crystal & symmetry & functional & result \\
\hline
Bi2NiHfO6 & P21/c & r2SCAN+U & calculated band gap 3.24 eV \\
SrCaPdAu & F-43m & r²SCAN & volume 24.6 Å³/atom \\